Compound; Space group; System; Theory; Result
NbRu3Ge2; P4/mmm; neutral Ge-on-Nb antisite, 24-atom cell; PBEsol; average DOS within approximately ±0.4 eV of the Fermi level 0.439 states/eV per atom
trigonal HfZrTa₂Te₈; P3̄m1; -; rVV10; average DOS within approximately ±0.4 eV of the Fermi level 0.503 states/eV per atom
orthorhombic GeSi₆C; Pmm2; arsenic on the silicon site (AsSi) (site 1 of 6), site fraction 1/48; SG4; average DOS within approximately ±0.4 eV of the Fermi level 0.130 states/eV per atom
hexagonal Zr₆FeAs₂; P6̄2m; tin on the arsenic site (SnAs), site fraction 1/6; PBEsol; average DOS within approximately ±0.4 eV of the Fermi level 0.921 states/eV per atom
trigonal InAl₅P₄Sb₂; P3m1; neutral aluminum monovacancy (VAl) (site 1 of 5), 48-site supercell; r2SCAN+SOC; average DOS within approximately ±0.4 eV of the Fermi level 0.175 states/eV per atom
orthorhombic Sc₅PtPd₂; Fmmm; neutral palladium monovacancy (VPd), 32-site supercell; SOGGA11; average DOS within approximately ±0.4 eV of the Fermi level 1.133 states/eV per atom
In2GaP2As; P-3m1; Sn substituting for As, 1 in 4; PBEsol; average DOS within approximately ±0.4 eV of the Fermi level 0.412 states/eV per atom
rhombohedral ordered W₀.₈₇₅Mo₀.₁₂₅; R3̄m; niobium on the molybdenum site (NbMo), site fraction 1/4; HSE06; average DOS within approximately ±0.4 eV of the Fermi level 0.327 states/eV per atom
triclinic Pt₇Ni₄; P1̄; -; r²SCAN; "average DOS within approximately ±0.4 eV of the Fermi level 0.944 states/eV per atom; spin polarisation of the electronic states near the Fermi level -46.14 %; maximum local spin moment 1.049 μ_B"
cubic PtZn₃; Pm3̄m; manganese on the platinum site (MnPt), site fraction 1/8; PBEsol; "average DOS within approximately ±0.4 eV of the Fermi level 0.311 states/eV per atom; spin polarisation of the electronic states near the Fermi level -4.95 %; total spin moment ms of the cell 2.966 μ_B; maximum local spin moment 3.074 μ_B"
orthorhombic LaCoIr; Imma; -; r²SCAN; "average DOS within approximately ±0.4 eV of the Fermi level 1.089 states/eV per atom; highest Γ-point phonon frequency of the simulation cell 202.6 cm⁻¹"
rhombohedral SrLa₃Rh₈; R3m; neutral rhodium monovacancy (VRh) (site 4 of 4), 36-site supercell; PBEsol; average DOS within approximately ±0.4 eV of the Fermi level 0.769 states/eV per atom